When InGeSe (space group R-3m) is calculated with AMSET without the carriers' screening of phonons (r²SCAN's bands fitted to HSE06's, with spin-orbit coupling), the electron mobility at n = 10¹⁹ cm⁻³ and 600 K (AMSET) is 410 cm²/(V s).
We ran BSE on r²SCAN on (NF3)(CF4) (space group R3m) and found that its linear dichroism at the N 1s absorption edge is 18.93 Mb and its BSE core-exciton binding energy of the first N K-edge peak is 10 eV.